triclinic CaMn8Fe15O32 in P-1, triclinic; r²SCAN+U; bulk modulus 166 GPa
tetragonal Li2CdSiTe4 in I-42m, tetragonal; r²SCAN+rVV10; bulk modulus 31 GPa
tetragonal germanium in I-42d, tetragonal; r2SCAN; bulk modulus 73 GPa [lab value: Ge (4-coordinated, Fd-3m): bulk modulus = 75 GPa]
tetragonal FeRe2N3 in P4/mmm, tetragonal, non-spin-polarized; r2SCAN; bulk modulus 365 GPa
cubic La12Ni7 in Im-3, cubic; r2SCAN; bulk modulus 40 GPa
rhombohedral Cs2HgP in R-3m, rhombohedral; r²SCAN+rVV10; bulk modulus 17 GPa
cubic Mn2MoO4 in Fd-3m, cubic; r²SCAN+U; bulk modulus 158 GPa
orthorhombic Nb3V3S8 in Pmm2, orthorhombic; r²SCAN+rVV10; bulk modulus 100 GPa
cubic Ti2V5Ga in Fm-3m, cubic; r2SCAN; bulk modulus 115 GPa
triclinic Mg6ZnFe17O31N in P1, triclinic; r2SCAN; bulk modulus 184 GPa
cubic Si7C in P-43m, cubic; r2SCAN; bulk modulus 113 GPa
tetragonal aluminum phosphate in P42/m, tetragonal; r²SCAN+rVV10; bulk modulus 43 GPa [lab value: AlPO4 (berlinite, P3121): bulk modulus = 36 GPa (single crystal, isothermal, pressure derivative assumed 4, static compression)]
orthorhombic BeCrO3 in Pmn21, orthorhombic; r2SCAN; bulk modulus 237 GPa
trigonal antimony telluroiodide in P3m1, trigonal; r²SCAN+rVV10; bulk modulus 22 GPa
Li2AgF6 in P-1; r2SCAN; bulk modulus 28 GPa
monoclinic LaCuO3 in C2/m, monoclinic; r²SCAN+U; bulk modulus 121 GPa